Computed values

Task: estimate the rev-vdW-DF2 result for MoO$_{2}$(acac)2* → MoO(acac)2* + O* on Mo(110) with 11.4 Si/nm² preadsorbed (1.75 nm² cell, acac: acetylacetonate) (remark: this method missed its lab check on clean surfaces' barriers; the surface itself rearranges; only an estimate, as no saddle converged; it binds differently on the clean surface).
Answer: E$_{TS}$(covered) − E$_{TS}$(clean), both relative to the gas phase 3.97 eV

Task: estimate the r2SCAN + one-dimensional multiphonon theory with HSE06 coupling result for the complex formed by a Si monovacancy and an interstitial H atom (V$_{\mathrm{Si}}$–H$_{\mathrm{i}}$) in α-quartz SiO$_{2}$ (P3$_{2}$21) (spin-polarized, total moment 1 μB at charge state 0 and 0 μB at charge state -1, not the lowest-energy structure but a metastable one at charge state -1) (remark: the carrier changes its orbital on the way; depends on where the coupling is taken; such values missed their lab check badly, and real capture can be far faster).
Answer: direct non-radiative multiphonon capture cross-section for electrons at room temperature, defect initially in charge state 0 1.5e-19 cm²

Q: What does PBE0-D3(BJ)//ωB97X-D3(BJ) give for the gas-phase dissociative ionization e⁻ + MoCl5(SMe) → MoCl5 + SMe⁺ (rearranged) + 2 e⁻ (remark: not checked against measurements)?
A: The thermochemical onset at 0 K is 8.85 eV.

Q: What does rev-vdW-DF2 on r2SCAN+rVV10 geometries give for one He atom in TiSi$_{2}$O$_{6}$ (amorphous) (min.-energy site, 1 cell, d(center–nearest atom) = 3.04 Å in pristine glass, min. contact d(He···O) = 3.03 Å) (remark: not checked against measurements; a learned potential made the glass)?
A: The binding energy of the dissolved species in the host (free gas as zero, negative if bound) is -0.04 eV.

Task: estimate the PBEsol on HSE06 geometries result for the complex formed by Al-site Y and Al-site Zr (Y$_{\mathrm{Al}}$–Zr$_{\mathrm{Al}}$) in sapphire (Al$_{2}$O$_{3}$) (charge 0, spin 1/2, about C3 symmetry, nucleus: Al with 6 O at 1.84 to 2.01 Å, 3.52 Å from the atom with the most spin, mean of 3 alike).
Answer: ²⁷Al nuclear quadrupole coupling constant (NQCC) -4.31 MHz and net unpaired spin inside the atomic Voronoi polyhedron 0.001 electrons

Task: estimate the r2SCAN result for Ru substituting for Al at the Σ5 (210)[001] symmetric tilt grain boundary in NiAl with the CsCl structure (solute on the Al site 3.5 Å away from the interface plane, boundary area of 0.73 nm² per solute atom) (remark: not checked against measurements).
Answer: segregation energy from substitutional solution in the NiAl bulk (negative when the solute is bound) 0.12 eV

Q: What does PBEsol on HSE06 geometries give for the complex formed by Hf-site In and an interstitial H atom (In$_{\mathrm{Hf}}$–H$_{\mathrm{i}}$) in monoclinic HfO$_{2}$ (P2$_{1}$/c) (charge -1, spin 1/2, about C1 symmetry, nucleus: Hf with 7 O at 2.04 to 2.26 Å, 5.65 Å from the atom with the most spin) (remark: hardly checked against measurements for such a metal; this charge is never the stable one; the orbital term is left out, and may be large; the isotropic part lacks core polarization)?
A: The ¹⁷⁷Hf Fermi contact hyperfine interaction is 17.3 MHz and the axial part (A∥ − A$_{iso}$)/2 of the ¹⁷⁷Hf hyperfine tensor is -0.50 MHz.

Q: What does r2SCAN ΔSCF on r2SCAN+rVV10 geometries give for a Cl atom (in BCl2; bonded to B, and to Ga of the surface) of reacted BCl3 (split into BCl2 (on Ga and O) and Cl (on Ga)) on bare (010) β-Ga$_{2}$O$_{3}$ (adsorbed at a surface density of 0.73 × 10¹⁴ per cm²) (remark: its lab check passed, but had no case like this; the surface is metastable, as it has a lower form; other products may be lower)?
A: The binding energy E$_{b}$ of the chlorine 2p3/2 level with respect to the vacuum level of the surface without adsorbates (calibrated to one measured line) is 205.78 eV.

Q: What does r2SCAN give for diffusion of interstitial F in TiB$_{2}$ (P6/mmm) (at the highest-energy saddle point for 3D diffusion, F coordinated by 2 B)?
A: The F Bader charge is -1.05 e and the volume of the F atom's Bader basin is 7.3 Å³.

Q: What does ωB97X-D3(BJ) give for the transition state of the gas-phase ligand exchange TaH3Cp2 + AlCl3 → TaH3CpCl + AlCpCl2 (reaction step 2 of 2 on the singlet potential energy surface)?
A: The Ta-C internuclear distance for the bond broken in going from reactants to products is 2.56 Å, the tantalum-carbon bond order from Mayer analysis for the bond that the reaction breaks is 0.52, the Al-Cl internuclear distance for the bond broken in going from reactants to products is 2.24 Å, the aluminum-chlorine bond order from Mayer analysis for the bond that the reaction breaks is 0.74, the Ta–Cl separation for the bond created by the reaction is 2.57 Å and the Mayer bond order of the new Ta–Cl bond made by the reaction is 0.47.

Task: estimate the r2SCAN result for a Ga atom (bonded to 5 O; 2.58 Å from the defect) at two interstitial H from a split H2 (charge 0; as one H on metal and a hydroxyl; the metals nearest to either H are In at 1.7 Å, Zn at 2.5 Å, Ga at 2.6 Å, In at 2.6 Å and Ga at 3.0 Å) in amorphous In-Ga-Zn oxide (In:Ga:Zn = 2:1:1) (remark: not checked against measurements; a learned potential made the glass; the structure isn't a minimum in HSE06; with the core hole its sign may differ).
Answer: initial-state ΔBE(Ga 1s) vs. the Ga mean in the defect-free film -0.19 eV and initial-state Ga 1s core-level shift (CLS) from the same atom's binding energy in the pristine structure -0.16 eV

Q: What does HSE06-D3(BJ)//r2SCAN+rVV10 give for the reaction Sb(CH3)3(g) → Sb(CH3)2* + CH3* (dissociative adsorption) at the two atoms of one dimer (bare As and bare As) on clean GaAs(001) with the c(4×4)β reconstruction (the block's central dimer, A$_{cell}$ = 1.28 nm²) (remark: r2SCAN+rVV10 missed its lab check on barriers; one fragment hasn't reached its own site; other bonds change too)?
A: The energy barrier of the reverse step is 1.72 eV.

Q: What does PBE0-D3(BJ)/SMD//B3LYP-D4 give for the wet-chemical oxidation by aqueous H$_{2}$SO$_{5}$ of the Si-Si bond of SiHF-Si on a Si(100)-like edge of a 10-atom Si cage cluster passivated with H (multi-step oxidation pathway, 3 extra explicit waters, 1 mol L⁻¹ pre-associated etchant) (remark: this method missed its lab check)?
A: The Gibbs energy of activation at 25 °C taken as the largest increase from the reactants or any preceding minimum is 89.2 kJ/mol and the decadic logarithm of the Eyring–Polanyi rate per bond in s⁻¹ at 25 °C with the pre-formed etchant complex at 1 mol dm⁻³ is -2.8.

Q: What does ωB97M(2) with measured sublimation enthalpies and rev-vdW-DF2's formation energy of the solid give for the reaction TiCl4(g) + 5/2 SiH3N(CH3)2(g) → TiSi2(s) + 5/2 CH3NCH2(g) + 1/2 SiCl2(g) + 7/2 H2(g) + 3 HCl(g) (remark: the same calculation in ωB97M-V missed its lab check)?
A: The change in enthalpy on reaction, ΔH, at 298 K is 5.56 eV.

Task: estimate the r2SCAN result for O interstitial near the amorphous ZrO$_{2}$/amorphous SiO$_{2}$ interface (0.6 Å inside a-ZrO$_{2}$ from interface 1, coordinated by 2 O (q = +2) or by 2 Si and 1 Zr (q = -2)) (remark: one site in one model; shallow levels aren't counted; includes a wider rearrangement of the stack; the defect moves or rebonds away from this site; its depth differs with its charge).
Answer: lowest-formation-energy charge state with the Fermi level at the valence band edge of amorphous ZrO$_{2}$ 1 e and q at E$_{F}$ = E$_{CBM}$ of amorphous ZrO$_{2}$ -2 e

Q: What does ωB97M-V//ωB97X-D3(BJ) give for the gas-phase abstraction Al(CH3)2Cl + F → Al(CH2)(CH3)Cl + HF?
A: The Δ$_{r}$H(298 K) is -146.7 kJ/mol, the Gibbs free energy of the products relative to the reactants at 100 °C and 1 bar is -152.5 kJ/mol, the Gibbs free energy of the products relative to the reactants at 200 °C and 1 bar is -154.6 kJ/mol, the Gibbs free energy of the products relative to the reactants at 300 °C and 1 bar is -156.9 kJ/mol and the Gibbs free energy of the products relative to the reactants at 400 °C and 1 bar is -159.2 kJ/mol.

Q: What does PW6B95-D3(BJ)//ωB97X-D3(BJ) give for the gas-phase ligand-exchange reaction SnHCl$_{3}$ + BH$_{3}$ → SnH$_{2}$Cl$_{2}$ + BH$_{2}$Cl (remark: not checked against measurements)?
A: The enthalpy barrier at 298 K with respect to the free reactants on the singlet potential energy surface is -9.8 kJ/mol.

Task: estimate the PBE0-D3(BJ)/SMD//B3LYP-D4 result for aqueous-phase scission of the silicon–oxygen bond in Si(OH)F$_{2}$-OSiH$_{3}$ (a molecular model for SiO$_{2}$) by the OH⁻ ion (associative pathway, 6 additional explicit waters, etchant concentration 1 mol/L) (remark: this method missed its lab check).
Answer: Gibbs energy of activation at 25 °C taken as the largest increase from the reactants or any preceding minimum 54.5 kJ/mol and base-10 logarithm of the per-bond Eyring rate in s⁻¹ at 25 °C and an etchant concentration of 1 mol L⁻¹ 3.2

Q: What does BEEF-vdW on rev-vdW-DF2 geometries give for an ordered monolayer of the phosphonic acid C11H23O3P (R-PO(OH)2 → RPO3H* + ½ H2, R = undec-10-enyl) on bare (111)-oriented nickel surface (remark: not checked against measurements; a small difference, which magnifies errors)?
A: The differential reaction energy per molecule from 3.21 to 3.85 molecules/nm² (negative = favorable) is -1.5 eV and the differential reaction energy per molecule from 3.85 to 4.81 molecules/nm² (negative = favorable) is -2.4 eV.

Q: What does LAK on r2SCAN geometries give for an In atom (neighbours O at 2.07, 2.10, 2.12, 2.15 and 2.29 Å; nearest metal In at 3.21 Å; 3.31 Å from the defect) at an O vacancy with one H 2.4 Å away (charge 0; as H on metal; the missing O was bonded to 2 In, 1 Ga and 1 Zn; the metals nearest to the vacant site are In at 2.0 Å, In at 2.0 Å, In at 2.6 Å, In at 3.3 Å and Ga at 3.5 Å) in amorphous oxide with a metal composition of In:Ga:Zn = 5:1:3 (remark: not checked against measurements; a learned potential made the glass; the structure isn't a minimum in HSE06; it may ionize in a larger cell; the isotropic part lacks core polarization; this form is never the stable one in HSE06)?
A: The isotropic ¹¹⁵In HFCC is 132 MHz, the principal value of A(¹¹⁵In) with the smallest magnitude is 130 MHz, the ¹¹⁵In HFCC (intermediate-magnitude principal component) is 131 MHz and the ¹¹⁵In HFCC (largest-magnitude principal component) is 134 MHz.

Q: What does optB86b-vdW on r2SCAN geometries give for an interstitial Pd atom (Pd$_{\mathrm{i}}$) in Ta (Im-3m) (remark: not checked against measurements)?
A: The Pd defect formation energy (reference: elemental bulk Pd) is 3.53 eV.

Task: estimate the PBE0-D3(BJ)/SMD//B3LYP-D4 result for the aqueous cleavage of the Si-O bond of SiF-O at a corner of the prism Si6O9, on the edge between its two triangles, whose other corners bear H (a cluster model of SiO2) by HF2⁻ (3 further explicit waters, etchant at 1 mol/L, associative path) (remark: this method missed its lab check; the change with temperature is unreliable).
Answer: base-10 logarithm of the per-bond Eyring rate in s⁻¹ at 80 °C and an etchant concentration of 1 mol L⁻¹ 4.6

Q: What does r2SCAN+rVV10 give for the band of the rock of CH3 bonded to Si (mixed with the antisymmetric Si-C stretch of CH3 bonded to Si; the 3rd highest in wavenumber of 3 such; 3 modes per cell) at the reacting site after the step S-H* + SiMe3(NMe2) → S-SiMe3* + HNMe2 on germanium (100)-(2×1) surface with one SH group and one hydrogen atom per dimer and the groups lined up on one side of the row (simulation cell of 1.3 nm²) (remark: the product may have lower forms)?
A: The relative contribution of the named vibration to the band is 65 %.

Task: estimate the transition-state theory on RPBE//r2SCAN+rVV10 result for the reaction Si2H6(g) → SiH3* + SiH3* (dissociative adsorption) at the two atoms of one dimer (bare Ge and bare Ge) on strained Ge$_{0.875}$Sn$_{0.125}$(001)-(2×1):H, lattice-matched in plane to Ge (−1.9%), with the reaction site excluded from the H coverage (surface supercell of 2.56 nm²) (remark: r2SCAN+rVV10 missed its lab check on barriers; one random arrangement of the alloy).
Answer: base-10 logarithm of the per-site rate (s⁻¹, per free site) of barrier crossing from the gas at 1 Torr and 300 °C -7.1, base-10 logarithm of the per-site rate (s⁻¹, per free site) of barrier crossing from the gas at 1 Torr and 400 °C -5.8 and base-10 logarithm of the per-site rate (s⁻¹, per free site) of barrier crossing from the gas at 1 Torr and 500 °C -4.9